DFT results

[r2SCAN] GaIn4Pd4Rh in R3m, (11-20) slab (remark: on (11−20), next to Pd and Rh): r2SCAN energy of H2 fragments coadsorbed on neighboring sites = -0.14 eV
[r2SCAN] P2S2Sc2TlZr in R-3m, (0001) slab (remark: on the first side of (0001), next to S and Sc): r2SCAN energy of H2 fragments coadsorbed on neighboring sites = 1.67 eV